ωB97X-D3(BJ) predicts that the gas-phase protolysis VCl4 + (CH3)2NNH2 → V(CH3N(CH3)NH)Cl3 + HCl has a V-N distance (new bond in the first product) of 1.86 Å, a V-N Mayer bond order (new bond in the first product) of 1.53, a Hirshfeld charge on the V in the first product of 0.32 e, a H-Cl distance (new bond in the second product) of 1.28 Å and a H-Cl Mayer bond order (new bond in the second product) of 0.99.
DFT-PBEsol predicts that the band of the antisymmetric deformation of CH3 bonded to C (2 modes per cell) at the reacting site after the step Pt(MeCp)Me3 → Pt(MeCp)Me2* + Me* on Ru(0001) surface with a (2×2) overlayer of O in hcp hollows at 0.25 ML coverage (simulation cell of 1.0 nm²) (remark: such values missed their lab check in r2SCAN+rVV10; the product may have lower forms) has a harmonic wavenumber (intensity-weighted mean) of 1412 cm-1.